Calculated properties

crystal & space group & case & functional & result \\
\hline
(2 1 1)-oriented Pt₈Te surface & #139 & - & r2SCAN+rVV10 & surface energy 1.55 J/m² \\
Ti₂NbWC₄ & #194 & - & r2SCAN & energy of formation -0.71 eV per atom \\
Rb₂GaAlSn₄ & #4 & temperature: 300 & Boltzmann equation in r2SCAN & mean lattice thermal conductivity at 300 K by the Boltzmann equation in r2SCAN 0.88 W/(m K); lattice thermal conductivity in its worst direction at 300 K by the Boltzmann equation in r2SCAN 0.70 W/(m K); ratio of the best direction's lattice thermal conductivity to the worst's at 300 K by the Boltzmann equation in r2SCAN 1.40; mean width of the phonons, as a share of their frequency, at 300 K by the Boltzmann equation in r2SCAN 2.98 %; share of the lattice thermal conductivity that is tunnelling between modes at 300 K by the Boltzmann equation in r2SCAN 15.25 % \\
Be12SiB6 & P1 & - & r2SCAN & energy of formation -0.04 eV per atom \\
TiTa₁₄V₃C₉ & #143 & - & r2SCAN & shear modulus 145 GPa; Young's modulus 367 GPa \\
RbTlIn₂Se₄ & #125 & temperature: 300 & Boltzmann equation in r2SCAN+rVV10 & mean lattice thermal conductivity at 300 K by the Boltzmann equation in r2SCAN 0.62 W/(m K); lattice thermal conductivity in its worst direction at 300 K by the Boltzmann equation in r2SCAN 0.37 W/(m K); ratio of the best direction's lattice thermal conductivity to the worst's at 300 K by the Boltzmann equation in r2SCAN 3.04; mean width of the phonons, as a share of their frequency, at 300 K by the Boltzmann equation in r2SCAN 4.80 %; share of the lattice thermal conductivity that is tunnelling between modes at 300 K by the Boltzmann equation in r2SCAN 19.00 % \\
Ca₁₁Bi₂O₁₁ & #139 & - & rev-vdW-DF2 & net moment 0.00 μB per atom \\
Sc₂HfB₆ & #166 & - & r2SCAN+rVV10 & bulk modulus 219 GPa \\
BaTeF6 & P21 & - & r2SCAN & electronic permittivity by r2SCAN 2.67 \\
CaLa₂ZnTi₂O₉ & #14 & gap: HSE06, wavelength: 589, thickness: 500 & an independent-particle absorption spectrum (r2SCAN, shifted to HSE06's gap) & calculated height of the onset of absorption above the band gap 0.14 eV; refractive index at 589 nm 2.21; birefringence at 589 nm 0.013 \\
La3Y9Sc7Al12SbO48 & R3 & - & r2SCAN & shear modulus 83 GPa; Young's modulus 213 GPa \\
Mg₃Al₈Si₃P₁₄ & #6 & - & DD-r2SCANH & excess of the least direct gap over the band gap by DD-r2SCANH 0.07 eV \\
Sc₄AlN₄ & #87 & - & r2SCAN & density 4.04 g/cm³; cohesive energy 6.05 eV/atom; states at Fermi level 0.219 per eV per atom \\
AlTeBr & #61 & - & a calculation of effective masses (r2SCAN on HSE06+D3's structure, without spin-orbit coupling) & distance from the electrons' edge to the other spin's 0.00 eV; electrons' distance to the next band at their edge 0.17 eV; holes' least distance to the next band, among the states near their edge 0.00 eV; hole mass in the lightest direction 1.38 mₑ; hole mass in the heaviest direction 4.06 mₑ; distance from the holes' edge to the other spin's 0.00 eV \\
TiP₂O₇ & #14 & - & r2SCAN+rVV10 & net moment 0.00 μB per atom \\
VSiO₃ & #148 & - & r2SCAN+U & net moment 0.00 μB per atom \\
NiZn2 & Cmmm & - & r2SCAN, Reuss's bound at 300 K & Reuss bulk modulus at 300 K by r2SCAN 132.6 GPa \\
LaYZnGaGeAsO₂ & #160 & - & r2SCAN+rVV10 & energy above competing phases 76 meV/atom \\
Cs₂PbGe & #110 & - & HSE06 & calculated band gap 1.10 eV \\
LaNiGe₃ & #107 & - & PBEsol & net moment 0.00 μB per atom \\
Cu3Cd6In3Sn2S14 & P1 & - & HSE06 & calculated band gap 1.63 eV \\
LiZrSe₂ & #141 & - & r2SCAN, from the optical spectrum & plasma energy of the free electrons 3.80 eV \\
Hf₄AsN₄Br₂ & #166 & gap: HSE06, wavelength: 248, period: 100, width: 27, height: 75 & Meep, on r2SCAN+D4 & wire-grid extinction ratio at 248 nm 19.8 dB; wire-grid transmittance at 248 nm 70 % \\
Pt3AlO6 & R3m & - & r2SCAN & density 9.96 g/cm³; energy above competing phases 216 meV/atom; cohesive energy 4.82 eV/atom; states at Fermi level 0.08 per eV per atom \\